Computed values

Formula  Space group  Case  Theory  Remark  Result  experimental value
Mn₂Ga₃  No. 164  -  r2SCAN  the magnetic order is undecided  net magnetic moment μ 1.32 Bohr magnetons per atom  -
ordered Hf₀.₅Zr₀.₅N  No. 166  -  PBEsol  -  logarithmic average phonon frequency ω_log 29.4 meV; London magnetic penetration depth of the defect-free crystal 31 nm; ξ_clean 113 nm; relative spread of the superconducting gap Δk across the Fermi surface 42 %; λep⟨(ħω)²⟩ 1094 meV²  -
HfTe4  P21/m  -  HSE06  -  theoretical direct gap Eg^dir 0.75 eV  -
Ag₂S  No. 63  -  r2SCAN+rVV10, harmonic  -  1D u_rms(Ag) at 298 K (r2SCAN+rVV10) 0.2026 angstrom  -
NiCu₇  No. 225  -  r2SCAN  -  line resistivity at 8 nm linewidth and 300 K (square cross-section, r2SCAN with any spin-orbit coupling correction) 15.5 μΩ-cm; Drude scattering time τ at 300 K 44.9 fs; phonon-limited resistivity at 77 K from the Ziman formula (r2SCAN, including any spin-orbit correction) 0.37 μΩ-cm; ħω_p (r²SCAN) 6.26 eV; temperature coefficient of the phonon-limited resistivity at 300 K (r2SCAN, with any spin-orbit correction) 0.371 % per K; ρ_max/ρ_min over directions (r2SCAN, SOC-corrected where applicable) 1.00  -
Ga4SnSb2Te  I-42m  -  strained cells' levels (r2SCAN, without spin-orbit coupling)  -  deformation potential constant E1 for electrons 8.0 eV  -
ScGe₂  No. 63  (130) slab  r2SCAN  -  surface energy per unit area 1.07 J/m2  -
Co3O4  Fd-3m  gap: own, wavelength: 365, period: 100, width: 30, height: 150  r2SCAN, with independent particles  -  real part of the film's complex refractive index at 365 nm 2.38; imaginary part of the film's refractive index at 365 nm 1.40  -
stannite-type Cu₂HgSnTe₄  -  -  PBEsol  -  crystal density 6.74 g/cm^3; decomposition energy ΔEd (compound minus competing phases) 21 meV/atom; total density of states (TDOS) at EF 0.07 per eV per atom  density 6.66 g/cm³ (tetragonal, directly measured density)
FeMoO₄  No. 2  -  r2SCAN  -  crystal density 4.48 g/cm^3; decomposition energy ΔEd (compound minus competing phases) 42 meV/atom; cohesive energy (E_coh) 5.50 eV atom⁻¹  FeMoO4 (β (MnMoO4 type, monoclinic), C2/m): density 4.368 g/cm³ (X-ray density)
SrBi₂Ta₂O₉  No. 139  -  G0W0@r2SCAN (with r2SCAN's spin-orbit coupling added)  -  smallest direct bandgap in single-shot GW (G₀W₀) with spin–orbit effects 3.75 eV; theoretical direct QP gap minus fundamental QP gap (G_0W_0, SOC included) 0.48 eV  -
Ti4AgIn  P4/mmm  -  r2SCAN  the magnetic order is undecided  maximum local magnetic moment 0.08 μ_B; μ0M 0.01 T; absolute spin polarisation at the Fermi level 21 %; E(lowest non-FM order) − E(FM) 0.0 meV per magnetic atom  -